Calculated properties

BEEF-vdW predicts that Sr2MgCdAl8 [Immm, orthorhombic] has a volume of 23 Å³ per atom.